r2SCAN + Boltzmann transport with a constant relaxation time predicts that orthorhombic TiOsSi [Ima2] (after r2SCAN structural relaxation, unit cell with c < a < b) (remark: this method missed its lab check on Hall coefficients for a constant mean free path; a component's sign depends on the scattering that is assumed; so anisotropic that a polycrystal's value can lie far from the mean) has a weak-field ordinary Hall coefficient at 295 K with the magnetic field along the a axis of -4.41 ×10⁻¹⁰ m³/C, an ordinary Hall coefficient R0 at 295 K in a weak field parallel to b (negative for electron-like carriers) of 5.51 ×10⁻¹⁰ m³/C, an ordinary Hall resistivity per unit field ρH/B at 295 K for weak B along c (negative for electron-like conduction) of -2.37 ×10⁻¹⁰ m³/C and a direction-averaged ordinary low-field Hall coefficient RH at 295 K (negative for electrons) of -0.424 ×10⁻¹⁰ m³/C. r2SCAN + SOC + Boltzmann transport with a constant relaxation time predicts that L10 TiIr (after r2SCAN structural relaxation) (remark: the same calculation in r2SCAN missed its lab check on Hall coefficients for a constant mean free path; the lattice has imaginary phonons at 295 K in one or more functionals; the mean Hall coefficient's sign depends on the scattering that is assumed) has a weak-field ordinary Hall coefficient at 295 K with the magnetic field along the a axis of 0.611 ×10⁻¹⁰ m³/C, an ordinary Hall resistivity per unit field ρH/B at 295 K for weak B along c (negative for electron-like conduction) of 0.551 ×10⁻¹⁰ m³/C and a direction-averaged ordinary low-field Hall coefficient RH at 295 K (negative for electrons) of 0.591 ×10⁻¹⁰ m³/C. PBEsol + Boltzmann transport with a constant relaxation time predicts that monoclinic Lu₄C₇ [P2₁/c] (after r2SCAN structural relaxation, unit cell with a < c < b) (remark: the same calculation in r2SCAN missed its lab check on Hall coefficients for a constant mean free path; its Fermi surface is small, so slight doping could change this greatly; it has a gap, or nearly one, in some functional, so may be no metal; the mean Hall coefficient's sign depends on the scattering that is assumed; so anisotropic that a polycrystal's value can lie far from the mean) has a direction-averaged ordinary low-field Hall coefficient RH at 295 K (negative for electrons) of -22.2 ×10⁻¹⁰ m³/C. r2SCAN + Boltzmann transport with a constant relaxation time predicts that cubic AgCd [Pm3̄m] (after r2SCAN structural relaxation) (remark: this method missed its lab check on Hall coefficients for a constant mean free path; the lattice has imaginary phonons at 295 K in one or more functionals; the mean Hall coefficient's sign depends on the scattering that is assumed) has an ordinary low-field Hall coefficient RH at 295 K (negative for electrons) of -0.081 ×10⁻¹⁰ m³/C. HSE06 + Boltzmann transport with a constant relaxation time gives cubic Mg₃Ru₂ [P4₁32] (after r2SCAN structural relaxation) (remark: the same calculation in r2SCAN missed its lab check on Hall coefficients for a constant mean free path; the mean Hall coefficient's sign depends on the scattering that is assumed) an ordinary low-field Hall coefficient RH at 295 K (negative for electrons) of -2.12 ×10⁻¹⁰ m³/C. PBEsol + Boltzmann transport with a constant relaxation time predicts that NiAs-type NiBi [P6₃/mmc] (after r2SCAN structural relaxation) (remark: the same calculation in r2SCAN missed its lab check on Hall coefficients for a constant mean free path) has a weak-field ordinary Hall coefficient at 295 K with the magnetic field along the a axis of -0.627 ×10⁻¹⁰ m³/C, an ordinary Hall resistivity per unit field ρH/B at 295 K for weak B along c (negative for electron-like conduction) of -1.38 ×10⁻¹⁰ m³/C and a direction-averaged ordinary low-field Hall coefficient RH at 295 K (negative for electrons) of -0.878 ×10⁻¹⁰ m³/C. LAK + Boltzmann transport with a constant relaxation time gives tetragonal BaMg₂Sn₂ [P4/nmm] (after r2SCAN structural relaxation) (remark: the same calculation in r2SCAN missed its lab check on Hall coefficients for a constant mean free path; a component's sign depends on the scattering that is assumed; may not be converged; so anisotropic that a polycrystal's value can lie far from the mean) a weak-field ordinary Hall coefficient at 295 K with the magnetic field along the a axis of 16.4 ×10⁻¹⁰ m³/C, an ordinary Hall resistivity per unit field ρH/B at 295 K for weak B along c (negative for electron-like conduction) of 0.101 ×10⁻¹⁰ m³/C and a direction-averaged ordinary low-field Hall coefficient RH at 295 K (negative for electrons) of 11.0 ×10⁻¹⁰ m³/C. HSE06 + Boltzmann transport with a constant relaxation time gives MgAuGa [P-62m] (r2SCAN structure) (remark: the same calculation in r2SCAN missed its lab check on Hall coefficients for a constant mean free path; the mean Hall coefficient's sign depends on the scattering that is assumed) a weak-field ordinary Hall coefficient at 295 K with the magnetic field along the a axis of 0.928 ×10⁻¹⁰ m³/C, an ordinary Hall resistivity per unit field ρH/B at 295 K for weak B along c (negative for electron-like conduction) of 3.07 ×10⁻¹⁰ m³/C and a direction-averaged ordinary low-field Hall coefficient RH at 295 K (negative for electrons) of 1.64 ×10⁻¹⁰ m³/C.